Calculated properties

Q: What does r2SCAN meta-GGA give for AgZn4Sn (space group F-43m, cubic) (remark: metallic, and in good metals electrons carry most of the heat)?
A: The Pugh's ductility index (B/G) is 10.5, the longitudinal acoustic velocity is 3.30 km/s, the shear wave velocity is 0.96 km/s, the mean acoustic wave velocity is 1.09 km/s, the Debye temperature (Θ_D) is 127 K and the minimum lattice thermal conductivity κ_min is 0.44 W m⁻¹ K⁻¹.